Calculated properties

Cu₂O(NO₃)F(110) slab (Fdd2)
functional: r2SCAN+rVV10
surface energy σ: 0.40 J/m²

CoBr₂(001) slab (Pna2₁)
functional: r2SCAN+rVV10
remark: may be polar
surface energy σ: 0.38 J/m²

Sn₄Ge(101) slab (Imma)
functional: r2SCAN
surface energy σ: 0.77 J/m²

CsCuHfS3 (Cmcm), (010) surface
functional: r2SCAN
surface energy σ: 0.29 J/m²

KTlBr₄(001) slab (P2₁2₁2₁)
functional: r2SCAN+rVV10
surface energy σ: 0.20 J/m²

MnNbN(110) slab (P4/nmm)
functional: r2SCAN
surface energy σ: 1.50 J/m²

FrNdCdPo₂Te(010) slab (Cmcm)
functional: r2SCAN+rVV10
remark: may be polar
surface energy σ: 0.40 J/m²

RbLi(NO₃)₂(103) slab (I4̄2d)
functional: r2SCAN
remark: may be polar
surface energy σ: 0.18 J/m²

MgZnGa₂AlAs₃S₂(112̄0) slab (R3m)
functional: r2SCAN
surface energy σ: 0.68 J/m²

Zr₂Nb₃Fe₇(202̄1) slab (P3̄m1)
functional: PBEsol
surface energy σ: 2.74 J/m²

Hf₄FeC₃P₂(101̄) slab (P2₁/m)
functional: r2SCAN
surface energy σ: 1.72 J/m²

Ti₄MoNi₃(100) slab (P4/mmm), treated as non-magnetic
functional: r2SCAN
surface energy σ: 2.35 J/m²